First-principles data

According to r²SCAN, half-Heusler MgNiSb [F4̄3m] has an electrical resistivity at 300 K of 8.6 uOhm cm.